DFT results

Within ωB97M-V//ωB97X-D3(BJ), gaseous SiF2ClBr (name: bromochlorodifluorosilane) is found to have a VIE of 11.69 eV and an adiabatic ionization energy of 11.26 eV.
Within r2SCAN-D4//ωB97X-D3(BJ), gaseous SiHFCl2 (name: dichlorofluorosilane) (remark: this method's mean absolute error is over its lab check's limit) is found to have a VIE of 11.72 eV and an adiabatic EA of 0.45 eV.
gaseous WFCl2 (name: dichlorofluorotungsten) was studied in PBE0-D3(BJ)//ωB97X-D3(BJ) (remark: not checked against measurements), where its VIE equals 8.63 eV and its vertical electron affinity equals 1.22 eV.
Within CCSD(T)//ωB97X-D3(BJ), gaseous BrF3 (name: bromine trifluoride) (remark: not checked against measurements) is found to have a VIE of 12.29 eV, an adiabatic ionization energy of 12.07 eV, a vertical electron affinity of 1.42 eV, an adiabatic EA of 3.14 eV and an E(neutral) − E(anion) at the anion's equilibrium geometry of 4.78 eV.
Within B2GP-PLYP-D3(BJ)//ωB97X-D3(BJ), gaseous TiCl2(NEt2) (name: dichloro(diethylamido)titanium) (remark: not checked against measurements) is found to have a VIE of 7.29 eV, an adiabatic ionisation energy to the rearranged cation of 7.00 eV, a vertical electron affinity of 0.66 eV, an adiabatic EA of 1.13 eV and an E(neutral) − E(anion) at the anion's equilibrium geometry of 1.58 eV.
Within B2GP-PLYP-D3(BJ)//ωB97X-D3(BJ), gaseous SnH2 (name: tin dihydride) (remark: not checked against measurements) is found to have a VIE of 8.96 eV, an AIE (cation is a loosely bound fragment complex) of 7.62 eV, a vertical electron affinity of 1.08 eV, an adiabatic EA of 1.11 eV and an E(neutral) − E(anion) at the anion's equilibrium geometry of 1.10 eV.
Within PBE0-D3(BJ)//ωB97X-D3(BJ), gaseous Co(NH2)(chd) (name: amido(1,3-cyclohexadiene)cobalt) (remark: not checked against measurements; a ground state's spin is unsure) is found to have a VIE of 6.95 eV, an adiabatic ionization energy of 6.46 eV, a vertical electron affinity of 0.15 eV, an adiabatic EA of 0.46 eV and an E(neutral) − E(anion) at the anion's equilibrium geometry of 1.33 eV.
Within r2SCAN-D4//ωB97X-D3(BJ), gaseous ZnCl(OtBu) (name: (tert-butoxo)chlorozinc) (remark: not checked against measurements) is found to have a VIE of 9.30 eV, an adiabatic ionization energy of 9.00 eV, an adiabatic EA of 0.85 eV and an E(neutral) − E(anion) at the anion's equilibrium geometry of 2.24 eV.
gaseous ZnCl(NEtMe) (name: chloro(ethylmethylamido)zinc) was studied in r2SCAN-D4//ωB97X-D3(BJ) (remark: not checked against measurements), where its VIE equals 7.76 eV, its adiabatic ionization energy equals 7.58 eV, its adiabatic EA equals 0.61 eV and its E(neutral) − E(anion) at the anion's equilibrium geometry equals 1.98 eV.
Within CCSD(T)//ωB97X-D3(BJ), gaseous CdBr (name: cadmium monobromide) (remark: not checked against measurements) is found to have a VIE of 8.51 eV, an adiabatic ionization energy of 8.45 eV, a vertical electron affinity of 2.17 eV, an adiabatic EA of 2.44 eV and an E(neutral) − E(anion) at the anion's equilibrium geometry of 2.80 eV.
gaseous ReO2Me (name: methyldioxorhenium) was studied in B2GP-PLYP-D3(BJ)//ωB97X-D3(BJ), where its VIE equals 9.28 eV.
Within r2SCAN-D4//ωB97X-D3(BJ), gaseous Rh(EtCp)(cod) (name: (1,5-cyclooctadiene)(ethylcyclopentadienyl)rhodium) (remark: not checked against measurements) is found to have a VIE of 6.70 eV and an adiabatic ionization energy of 6.35 eV.